subsurface interstitial O under the Ru(10-11) surface, the most weakly bound atom of an adsorbed layer of 10.6 O atoms/nm² (7 per cell), with the others left on the surface, most stable site 2.15 to 4.3 Å deep; rev-vdW-DF2; ν_min(O) (lowest of 3 modes, fixed host) 586 cm^-1; O local vibrational mode (LVM) frequency, middle of three, host frozen 611 cm^-1; O vib. freq. (fixed host, max. of 3 modes) 732 cm^-1